InGaZnO$_4$ (amorphous), O atom (bonded to 1 In, 2 Ga and 1 Zn; 2.63 Å from the defect) at an O vacancy (charge 0; the missing O was bonded to 2 In and 1 Ga; nearest metals In at 1.4 Å, Ga at 1.7 Å, In at 2.2 Å, Ga at 3.7 Å and Ga at 3.7 Å) by DFT (r2SCAN) (remark: such values missed their lab check; a learned potential made the glass) → ¹⁷O quadrupole coupling constant (C_Q) -4.15 MHz, asymmetry η$_Q$ of the quadrupole coupling tensor 0.70